First-principles data

We ran r²SCAN on Pt substituting for Sc at the ScSi(010)/Si(001) interface (1.69 x 10^14 cm^-2) (remark: another sort of site lies lower; the Fermi level reaches a band edge; an idealized interface; this method failed its lab check) and found that its n-type Schottky barrier height is 0.07 eV and its hole Schottky barrier height is 0.71 eV.
When NbN in contact with 4H-SiC(0001) is calculated with r2SCAN with HSE06 band edges (remark: this method failed its lab check), the Schottky barrier to the conduction band is 1.35 eV and the Schottky barrier to the valence band is 1.79 eV.